Simulation summary

With r²SCAN+U shifted to the HSE06 gap, we obtain for ZnNiFeF6 in P42nm an onset of direct absorption at 1 per μm of 5.38 eV, a computed onset above band gap of 2.17 eV, an onset of direct absorption at 10 per μm of 6.89 eV, a direct absorption at 589 nm of 0.00 per μm and an efficiency of an ideal solar cell 0.5 μm thick by direct absorption of 0.0 %.
Calculations on Pb2HgNpO8 in Cmmm, no. 65 with DFT-HSE06 yield a computed least direct gap of 1.94 eV.